DFT results

r2SCAN with HSE06 band edges run on zircon-type ZrSiO4, substitutional P impurity at the Zr site (P(Zr)), under the most favourable growth conditions for the dopant, Δμ_P = 0 eV and Δμ_Zr = -4.62 eV relative to the elemental phases (remark: an unsure finite-size correction; not checked against measurements) finished: formation energy (charge -3, Fermi level at VBM) = 21.11 eV
HSE06 on r2SCAN geometries run on InGaZnO4 with an amorphous structure, In atom (neighbours O at 2.06, 2.10, 2.18, 2.22 and 2.26 Å; nearest metal Zn at 3.11 Å; 4.61 Å from the defect) at an O vacancy (charge +1; the missing O was bonded to 3 In and 1 Zn; nearest metals Zn at 1.8 Å, In at 2.0 Å, In at 2.3 Å, In at 2.5 Å and Ga at 3.6 Å) (remark: a learned potential made the glass; this form is never the stable one in HSE06) finished: integrated s spin density within the atom's PAW sphere = 0.005 electrons, spin-up minus spin-down p occupancy of the atom's PAW sphere = 0.002 electrons, d component of the site-projected spin magnetisation (PAW sphere) = 0.000 electrons
r2SCAN meta-GGA run on w-AlN with 6.25% Si and 2.08% compensating vacancies on the cation sublattice, film orientation (0001), -1% biaxial strain, single quasi-random Al44Si3N48 supercell, mono-domain (remark: the same calculation in r2SCAN+rVV10 missed its lab check) finished: out-of-plane d33,f of a substrate-clamped film = 3.22 pm/V
B2GP-PLYP-D3(BJ)//ωB97X-D3(BJ) run on gas-phase dissociative ionization e⁻ + GeMe2(vinyl) → GeMe2⁺ + C2H3 + 2 e⁻ (remark: not checked against measurements) finished: Eth (thermochemical, 0 K) = 10.31 eV
r2SCAN ΔSCF on r2SCAN+rVV10 geometries run on hydroxylated α-cristobalite SiO2(101) (single silanols, 4.9 OH/nm²), C atom (in C2H2; bonded to H and C, and to Si of the surface) of reacted C2H2 (turned into C2H3O (with OH from the slab, on Si)), surface coverage 0.61 nm⁻² (remark: not checked against measurements; other products may be lower) finished: BE(C 1s) − BE(C 1s of C bonded to H and C in gaseous C2H2) = -1.81 eV, initial-state part of the C 1s shift (relative to C bonded to H and C in gaseous C2H2) = -0.10 eV, final-state (screening) part of the C 1s shift (relative to C bonded to H and C in gaseous C2H2) = -1.71 eV
r2SCAN meta-GGA run on a-In–Ga–Zn–O with cation ratio In:Ga:Zn = 2:1:2, O atom (bonded to 1 In and 3 Zn; 3.12 Å from the defect) at an O vacancy holding one H (charge +1; as H on metal; the missing O was bonded to 1 In, 1 Ga and 2 Zn; nearest metals Zn at 2.0 Å, Zn at 2.0 Å, Ga at 2.2 Å, In at 2.9 Å and Zn at 3.1 Å) (remark: not checked against measurements; a learned potential made the glass; includes a lasting rearrangement of the glass; without the cell's charged background, about 0.2 eV higher per unit of positive charge; with the core hole its sign may differ) finished: initial-state O 1s binding energy relative to the average for oxygen in the defect-free film = 0.54 eV, ΔEB(O 1s, initial state) with respect to the same site in the defect-free cell = 0.37 eV
ωB97M-V/SMD//B3LYP-D4 run on Si(OH)F2-OSiH3 cluster model of SiO2 at the second transition state of HF-mediated Si–O bond hydrolysis in water, 3 further explicit waters, etchant at 1 mol/L, associative path; at this point: 3 H transfers finished: Wiberg bond order between the central Si and the leaving O = 0.69, intrinsic atomic orbital (IAO) charge on the Si center = 1.97 e, IAO partial charge of the leaving oxygen atom = -1.03 e
r2SCAN on r2SCAN+rVV10 geometries run on amorphous HfO2 surface at a coverage of 6.7 OH per nm², C atom (bonded to 3 H and N; one of 2 alike) of intact adsorbed HNMe2, surface coverage 0.84 nm⁻² (remark: one small patch, and a learned potential made the glass) finished: Bader effective charge of carbon in the ground state = 0.33 e, final-state partial charge on C from Bader analysis, including the charge of the core hole = -0.79 e, increase in the adsorbate's Bader electron population with the core hole (an overestimate of the charge transfer) = 0.11
r2SCAN+rVV10 run on Ta(NtBu)(NEt2)3 adsorbed on Ru(0001), with a full layer of H in fcc hollows, coverage 0.63 per nm², reacted: TaC16H40N4 (with H from the surface, unbound) (remark: not checked against measurements; other products may be lower) finished: adsorption energy of the reacted state relative to the gas-phase molecule (negative if exothermic) = -1.80 eV
B2GP-PLYP-D3(BJ)//ωB97X-D3(BJ) run on gas-phase DEA channel Nb(SH)5 + e⁻ → Nb(SH)4⁻ + SH (remark: not checked against measurements; a ground state's spin is unsure) finished: Eth (thermochemical, 0 K) = 0.52 eV
optB88-vdW//rev-vdW-DF2 run on decomposition of chemisorbed or physisorbed CH3N(CH3)CH2CHN(CH3)CH3 to surface-bound CH3N(CH3)CH2CHN(CH2)CH3 and H on Al/Co-terminated CoAl(110) (remark: the same calculation in rev-vdW-DF2 missed its lab check) finished: reaction barrier measured from the adsorbed reactant = 0.49 eV
HSE06 ΔSCF on r2SCAN+rVV10 geometries run on gaseous trimethoxo(pentamethylcyclopentadienyl)titanium (Ti(C5Me5)(OMe)3), O atom (bonded to C and Ti; one of 3 alike), single molecule in vacuum finished: O 1s photoelectron peak position on a vacuum-referenced binding-energy scale calibrated with one experimental line = 536.16 eV, O 1s binding energy shift relative to O bonded to 2 H in gas-phase H2O = -3.74 eV
PBEsol on HSE06 geometries run on Hf0.5Zr0.5O2 (orthorhombic, (100) orientation) on SiO2 (amorphous), O vacancy (charge +2; 2.1 Å into the amorphous SiO2 from the interface; nearest its centre are Si at 2.1 Å, Si at 2.1 Å and O at 2.2 Å) in a stack (remark: atoms' shifts narrowly missed their lab check; one small model of the interface; the alloy is an ordered stand-in; includes a wider rearrangement of the stack) finished: change in Si 2p binding energy on introducing the defect (initial-state model, single atom, lower in value of 2 kinds of site 2.1 Å from the defect centre) = -0.08 eV, initial-state contribution to the defect-induced Si 2p binding-energy shift ΔEB of an individual atom 2.1 Å from the defect center (algebraically higher of 2 distinct shifts at that distance) = 2.35 eV, initial-state shift in the 1s binding energy of one oxygen atom caused by the defect centered 2.2 Å away = -0.20 eV, change in O 1s binding energy on introducing the defect (initial-state model, single atom, lower in value of 2 kinds of site 2.4 Å from the defect centre) = 0.32 eV, initial-state contribution to the defect-induced O 1s binding-energy shift ΔEB of an individual atom 2.4 Å from the defect center (algebraically higher of 2 distinct shifts at that distance) = 2.21 eV, change in O 1s binding energy on introducing the defect (initial-state model, single atom, lower in value of 2 kinds of site 2.5 Å from the defect centre) = 0.23 eV
r2SCAN+rVV10 run on a 6-atom Al cluster on bare MgO(100), lowest form found, unreacted with the surface (remark: this method missed its lab check) finished: −E_form per atom of the adsorbed cluster, relative to isolated adatoms (positive = stable) = 1.17 eV, E_form per atom (vs. bulk metal) = 1.09 eV, mean adsorption energy per atom relative to free atoms (positive = exothermic) = 2.65 eV, energy required to break up into separate 4- and 2-atom clusters on the surface = 1.09 eV, energy required to break up into separate 3- and 3-atom clusters on the surface = 2.06 eV
HSE06 hybrid DFT run on dysprosium-doped HfO2 in the polar Pca2_1 phase, Dy on 12.5% of cation sites with compensating V_O on 3.12% of O sites, unstressed, one Hf28Dy4O62 special quasi-random structure, single-domain, long axis labelled 1, positive 3 along the polarization relative to the fluorite parent phase (remark: not checked against measurements) finished: e33 = -0.65 C/m², e31 = -0.55 C/m², e32 = -0.99 C/m², e15 = 0.09 C/m², e24 = 0.58 C/m²
B3LYP-D4/C-PCM run on F⁻-mediated splitting of Sn(OH)3-OSn(OH)3 (SnO2 model cluster) at its Sn–O bond under aqueous conditions, 1 M etchant, 4 more waters treated explicitly, bond from the metal to the incoming group forms first (remark: this method missed its lab check; the metal has fewer neighbors than in many solids, so may react far more easily than its film; the metal may hold too few waters; ωB97M-V's barriers on metals are below measured ones; forms with a further bridge, which can be much lower, were left out) finished: Gibbs energy change at 25 °C on going from the structure at the foot of the ωB97M-V barrier to the one at its top = 50.9 kJ mol⁻¹
a collision-limit estimate on CCSD(T)//PBE0-D3(BJ) run on gas-phase reaction Hf(NMe2)3(StBu) → Hf(NMe2)3 + StBu (remark: not checked against measurements) finished: log10 of an upper bound on the high-pressure rate constant in s⁻¹ at 200 °C = -24.4, log10 of an upper bound on the high-pressure rate constant in s⁻¹ at 300 °C = -16.6, log10 of an upper bound on the high-pressure rate constant in s⁻¹ at 400 °C = -11.2
DFT (PBEsol) run on a (110) superlattice of rutile TiO2 and SnO2, 1 and 3 cation planes in turn, stress-free, space group Pm, the ideal rutile cell's axes a ≤ b (remark: not checked against measurements) finished: a-axis length = 4.743 Å, b = 4.743 Å, c-axis lattice constant = 3.152 Å, formula unit volume Vfu = 35.45 Å^3, maximum angular distortion of the unit cell from 90° = 0.6 deg
rev-vdW-DF2//r2SCAN+rVV10 run on initially bare NiAl(110), after adsorbing 8.7 O per nm², 0.92 nm² cell (remark: a rebuilt layer, which a real surface needn't reach; r2SCAN+rVV10 missed its lab check on level shifts; r2SCAN+rVV10's magnetism here may be an artefact) finished: vacuum level relative to the Fermi level = 5.32 eV, ΔWF vs. unmodified surface = 0.43 eV
r2SCAN+rVV10 with PBEsol's Born charges and ε∞ run on rutile TiO2 with 1 Si for Ti in 8 formula units, (110) film clamped to the lattice of SnO2, space group P1, the ideal rutile cell's axes a ≤ b, single domain at 0 K and fixed strain (remark: this method missed its lab check; for one orientation of the dopants; the cell is polar, so this may be a frozen ferroelectric's response; undoped rutile TiO2 comes out much too soft) finished: ΔD/(ε0 ΔE) normal to the film between E = ±1 MV/cm = 37.1, change in out-of-plane polarization from 0 to 1 MV/cm, for the stiffer sign of the field = 3.14 μC/cm², stored energy density U (E = 1 MV/cm, out of plane, stiffer polarity) = 1.56 J/cm³
HSE06 hybrid DFT run on wurtzite GaN [P63mc], Pb on Ga's site, net spin 1 μB at charge 0 and 0 μB at charge -1 finished: (0/−) thermodynamic transition level above the valence band edge = 3.10 eV, (0/−) thermodynamic transition level below the conduction band edge = 0.11 eV
HSE06 on r2SCAN geometries run on a-In–Ga–Zn–O with cation ratio In:Ga:Zn = 4:2:3, O atom (bonded to 1 In, 1 Ga and 1 Zn; 3.73 Å from the defect) at an O vacancy (charge 0; the missing O was bonded to 2 In and 2 Zn; nearest metals In at 2.1 Å, Zn at 2.1 Å, Zn at 2.6 Å, In at 3.2 Å and In at 3.5 Å) (remark: such values missed their lab check; a learned potential made the glass; it may ionize in a larger cell; includes a lasting rearrangement of the glass) finished: C_Q (e²qQ/h) of ¹⁷O = 5.05 MHz
DD-r2SCAN run on alpha-Al2O3 [R-3c], interstitial Au, net spin 1 μB at charge 0 and 0 μB at charge -1 (remark: one charge is never the lowest (negative U); one vibration describes it poorly; such values missed their lab check) finished: Huang-Rhys parameter for charge state 0, from the relaxed geometry of charge state -1 = 65, effective vibrational quantum ħΩ at charge 0 along the generalized coordinate Q between charge states 0 and -1 = 24 meV, Huang-Rhys parameter for charge state -1, from the relaxed geometry of charge state 0 = 37, effective vibrational quantum ħΩ at charge -1 along the generalized coordinate Q between charge states 0 and -1 = 36 meV, emission bandwidth at 0 K for electron capture by a center of charge 0 = 0.53 eV, PL band width W(0 K) for hole capture by the -1 state = 0.59 eV
HSE06-D3(BJ)//r2SCAN+rVV10 with a CCSD(T) cluster correction run on Si(110) with a monolayer of H (one on each outermost Si atom), etch step (*Si)(*SiH)2SiH + HF(g) + HF(g) → (*Si)(*SiH)2SiF + HF(g) + H2(g) (HF replacing H, with a second HF as the proton's relay), computational cell spanning 1.25 nm² in the surface plane (remark: r2SCAN+rVV10 missed its lab check on barriers) finished: activation energy from the adsorbed state = 1.72 eV, saddle-point energy relative to the separated-reactant asymptote = 1.34 eV, ΔE‡_rev (adsorbed products → TS) = 2.55 eV